HSE predicts that interstitial F next to interstitial O in 4H-SiC (P63mc) (4H polytype, charge 0, spin 1/2, about Cs symmetry, nucleus: C with 4 Si at 1.89 to 1.91 Å, 2.79 Å from the atom with the most spin) (remark: this charge is never the stable one) has an isotropic ¹³C hyperfine coupling constant of 62.9 MHz, a dipolar part of the ¹³C hyperfine interaction, (A∥ − A_iso)/2 of 8.47 MHz, a net spin within the atom's Voronoi cell of 0.088 electrons, an atomic s spin population ρs (PAW sphere) of 0.010 electrons and a p-orbital spin population in the atom's PAW sphere of 0.046 electrons.